Calculated properties

1. CdSiP2 in I-42d: RPBE (remark: without LO-TO splitting) ω_max(Γ) 448 1/cm
2. Li2GeO3 in Cmc21: AM05 (remark: without LO-TO splitting) ω_max(Γ) 791 1/cm